scalar-relativistic r2SCAN gives a free pair of neutral chlorine and gold atoms (lowest-energy electronic solution found, head-on encounter, energy as ECM) (remark: not checked against measurements) a turning-point distance for a collision energy of 1000 eV of 0.609 angstrom and a turning-point distance for a collision energy of 3000 eV of 0.428 angstrom.

r²SCAN gives C on O's site next to interstitial H in HfZrO4 (Pc) (polar orthorhombic phase, Hf and Zr in alternate (001) planes, charge +3, on the O site with 2 Zr at 2.04 to 2.16 Å and 1 Hf at 2.13 Å) (remark: such values missed their lab check) an initial-state ΔEB(O 1s), defective minus perfect crystal, for a single atom 1.9 Å from the defect centre (lower signed value of 2 site types there) of 2.21 eV, an initial-state O 1s core-level shift (CLS, binding-energy scale) from pristine bulk for one atom in the shell 1.9 Å from the defect center, higher in value of the shell's 2 site classes of 2.37 eV, an initial-state O 1s core-level binding energy shift relative to the pristine crystal for an atom 2.5 Å from the defect center of 0.55 eV, an initial-state O 1s core-level binding energy shift relative to the pristine crystal for an atom 2.6 Å from the defect center of 0.46 eV, an initial-state ΔEB(O 1s), defective minus perfect crystal, for a single atom 2.8 Å from the defect centre (lower signed value of 2 site types there) of 0.37 eV and an initial-state O 1s core-level shift (CLS, binding-energy scale) from pristine bulk for one atom in the shell 2.8 Å from the defect center, higher in value of the shell's 2 site classes of 0.61 eV.